crystal; symmetry; functional; remark; hole conductivity effective mass (directional harmonic mean) [m_e]
tetragonal Ti2N2O; I4/mmm; DFT-HSE06; doubtful; 0.530